Computed values

* Mg3InO (Pm-3m): r2SCAN crystallographic density Dx 4.127 g/cc, average nearest-neighbor distance ⟨dNN⟩ 2.352 Å, a-axis lattice constant 4.344 Å, average bond length from Mg to its 2 closest atoms 2.172 Å
* Fe2CoNi3(11-20) (P-3m1, #164), thickness t = 3.7 Å: HSEsol (remark: doubtful: the cells may be in different spin or electronic states, so their differences needn't come from the stated change) net magnetic moment μ 1.84 μB/atom